DFT results

According to r2SCAN, the (102) surface of LiBaN (P42/mmc) (remark: perhaps lowered by a distortion) has a specific surface energy of 0.6 J/m^2. According to r2SCAN, a (111)-oriented surface of CrB-type tantalum monoboride has a specific surface energy of 3.3 J/m^2. At the r²SCAN+rVV10 level, a (100)-oriented surface of CaCu2O2 (I41/amd, tetragonal) (remark: may be polar) shows a specific surface energy of 1.1 J/m^2. At the r2SCAN level, a (112)-oriented surface of TiNiGe (Pnma, orthorhombic) (no spin) shows a specific surface energy of 2.0 J/m^2. At the r2SCAN level, the (11-22) surface of nickeline (NiAs) (P63/mmc) (no spin) shows a specific surface energy of 0.9 J/m^2. At the r2SCAN level, a (021)-oriented surface of Sc2Ti3Si4 (Pnma, orthorhombic) shows a specific surface energy of 1.9 J/m^2. At the r2SCAN level, the (101) surface of CaPtSi3 (I4mm) shows a specific surface energy of 1.1 J/m^2. According to r2SCAN, a (001)-oriented surface of NdAu3In3 (Pmmn, orthorhombic) has a specific surface energy of 0.8 J/m^2. At the r²SCAN+rVV10 level, a (100)-oriented surface of TlSeS (C2, monoclinic) (remark: perhaps lowered by a distortion) shows a specific surface energy of 0.3 J/m^2. At the r2SCAN level, a (331)-oriented surface of Ni7Pd (Fm-3m, cubic) shows a specific surface energy of 2.2 J/m^2. At the r²SCAN+rVV10 level, a (01-3)-oriented surface of ordered TeBrCl (P1, triclinic) shows a specific surface energy of 0.1 J/m^2. According to r2SCAN, the (001) surface of ThB2C2 (P4/mbm) has a specific surface energy of 1.9 J/m^2.